DFT results

| compound | space group | functional | result |
|---|---|---|---|
| Pd2BiAs | R-3m | DFT-r2SCAN | resistivity–mean free path product along the worst axis 13.8 ×10⁻¹⁶ Ω m² |
| yttrium scandium nickel silicide YSc2Ni4Si4 | Immm, No. 71 | DFT-r2SCAN | resistivity–mean free path product along the worst axis 37.2 ×10⁻¹⁶ Ω m² |
| chromium germanide CrGe2 | Pnma, No. 62 | DFT-r2SCAN | resistivity–mean free path product along the worst axis 78.1 ×10⁻¹⁶ Ω m² |
| FeCo14Ga intermetallic | Cmmm, No. 65 | DFT-r2SCAN | resistivity–mean free path product along the worst axis 11.7 ×10⁻¹⁶ Ω m²; spin polarisation of the current 50 % |
| Pd4Zn8In intermetallic | Pmm2, No. 25 | DFT-r2SCAN | resistivity–mean free path product along the worst axis 21.7 ×10⁻¹⁶ Ω m² |
| CrPd5 intermetallic | P-62m, No. 189 | DFT-r2SCAN | resistivity–mean free path product along the worst axis 14.0 ×10⁻¹⁶ Ω m² |
| ordered BaAg2In1.5Ga0.5 | P-4m2, No. 115 | DFT-r2SCAN | resistivity–mean free path product along the worst axis 30.8 ×10⁻¹⁶ Ω m² |
| CrPd14Ge | P4/mmm | DFT-r2SCAN | resistivity–mean free path product along the worst axis 11.1 ×10⁻¹⁶ Ω m²; spin polarisation of the current -1 % |